{"compound": "La3Ga2", "space_group": "I4/mmm", "system": "(001)-plane biaxial strain: -3%", "method": "r²SCAN+SOC", "density of states within about 0.2 eV of the Fermi level [states/eV per atom]": 1.089, "energy relative to the unstrained cell [meV/atom]": 6.499, "mean in-plane stress, positive in tension [GPa]": -0.820}
{"compound": "TaRh2Zn", "space_group": "P4/mmm", "method": "r²SCAN", "volume [Å³/atom]": 15}
{"compound": "Be2SnGeP4", "space_group": "I-4", "system": "on the lattice of Be2SnSiP4", "method": "HSE06", "computed smallest direct gap [eV]": 1.803}
{"compound": "Pd2Au2Sn", "space_group": "I4/mmm", "method": "PBEsol+DMFT", "computed band gap [eV]": 0.0}
{"compound": "Zr2RhAu", "space_group": "P4/mmm", "method": "r²SCAN", "computed band gap [eV]": 0.0}
{"compound": "MgSe", "space_group": "P42/mnm", "system": "(100)-plane biaxial strain: -0.8%", "method": "r²SCAN+D3(BJ)", "remark": "without LO-TO splitting", "highest zone-center phonon [cm-1]": 324}
{"compound": "YTiIrZn", "space_group": "F-43m", "method": "HSE06", "remark": "without LO-TO splitting", "highest zone-center phonon [cm-1]": 220}
{"compound": "Ga2SbS4", "space_group": "I4/m", "method": "MACE-MPA-0 (machine-learned potential)", "volume [Å³/atom]": 26}
{"compound": "ScGaAl", "space_group": "P-6m2", "method": "r²SCAN", "volume [Å³/atom]": 18}
{"compound": "TmBi2O4I", "space_group": "P4/mmm", "method": "r²SCAN", "formation energy [eV/atom]": -2.0}
{"compound": "LuScB2O6", "space_group": "R-3", "system": "-0.5% uniaxial strain along [0001]", "method": "r²SCAN", "remark": "without LO-TO splitting", "highest zone-center phonon [cm-1]": 1242}
{"compound": "CuPN2", "space_group": "I-42d", "system": "+0.8% uniaxial strain along [001]", "method": "AM05", "energy relative to the unstrained cell [meV/atom]": 0.391, "uniaxial stress, positive in tension [GPa]": 1.655}
{"compound": "SrKTlO2", "space_group": "C2/m", "method": "rVV10", "computed band gap [eV]": 1.9}
{"compound": "IBr", "space_group": "P21/c", "system": "4 GPa", "method": "HSE06+D3(BJ)", "remark": "without LO-TO splitting", "highest zone-center phonon [cm-1]": 252}
{"compound": "BaPdO3", "space_group": "P6322", "method": "LDA", "formation energy [eV/atom]": -1.7}
{"compound": "La3LuSe4F4", "space_group": "Imm2", "method": "PBEsol", "formation energy [eV/atom]": -2.9}